{"formula": "orthorhombic PtNiSi2", "sg": "Pmc21, No. 26", "case": "(010) facet, 5.9 Å film", "xc": "PBEsol", "remark": "doubtful: it includes the strain energy of another functional's geometry", "γ_surf [J/m²]": 2.40}
{"formula": "orthorhombic TiIrO4", "sg": "Cmmm, No. 65", "case": "(010) facet, 12.9 Å film", "xc": "MACE-MPA-0 (machine-learned potential)", "γ_surf [J/m²]": 0.57}
{"formula": "CdHgSeTe", "sg": "P3m1", "case": "(11-20) surface, 6.7 Å film", "xc": "PBE", "remark": "doubtful: it includes the strain energy of another functional's geometry", "γ_surf [J/m²]": 0.19}
{"formula": "aluminium antimonide (AlSb)", "case": "(110) facet, 6.5 Å film", "xc": "LDA", "γ_surf [J/m²]": 0.74}
{"formula": "tetragonal Y2Sc2InN5", "sg": "I4mm, No. 107", "case": "(110) facet, 7.0 Å film", "xc": "PBEsol", "γ_surf [J/m²]": 1.03}
{"formula": "ZnSiN2", "sg": "P3m1", "case": "(11-20) surface, 7.7 Å film", "xc": "PBEsol", "remark": "doubtful: it includes the strain energy of another functional's geometry", "γ_surf [J/m²]": 1.42}
{"formula": "orthorhombic HfWO4", "sg": "Cmmm, No. 65", "case": "(010) facet, 10.4 Å film", "xc": "LDA", "remark": "doubtful: it includes the strain energy of another functional's geometry", "γ_surf [J/m²]": 1.22}
{"formula": "Al4GeO8", "sg": "C2/m", "case": "(001) surface, 15.2 Å film", "xc": "PBE", "γ_surf [J/m²]": 1.40}
{"formula": "titanium(III) nitride (TiN)", "case": "(110) facet, 9.0 Å film", "xc": "MEAM (force field)", "γ_surf [J/m²]": 2.45}
{"formula": "tetragonal ordered Ta0.5Nb0.5C", "sg": "P4/mmm, No. 123", "case": "(110) facet, 4.4 Å film", "xc": "PBEsol", "γ_surf [J/m²]": 1.91}
{"formula": "δ-tungsten mononitride", "case": "(11-20) facet, 4.3 Å film", "xc": "LDA", "remark": "doubtful: it includes the strain energy of another functional's geometry", "γ_surf [J/m²]": 2.63}
{"formula": "rhombohedral AlBN2", "sg": "R3m, No. 160", "case": "(11-20) facet, 7.2 Å film", "xc": "LDA", "remark": "doubtful: it includes the strain energy of another functional's geometry", "γ_surf [J/m²]": 1.90}